First-principles data

layered hexagonal (held flat) GaN with Sc on 33.3% of the cation sites, with the dopants filling whole columns along c, stress-free, Ga32Sc16N48 cell | r²SCAN+rVV10 | unit-cell edge length a 3.452 Å | c 4.536 Å
reaction TiBr4(g) + 7/3 [AlI3]2(g) + 7/2 H2(g) → TiAl(s) + 1/6 AlBr3(g) + 7/2 AlBrI2(g) + 7 HI(g) | ωB97M(2) with measured sublimation enthalpies and rev-vdW-DF2's formation energy of the solid (remark: the same calculation in ωB97M-V missed its lab check) | reaction enthalpy at 298 K 8.54 eV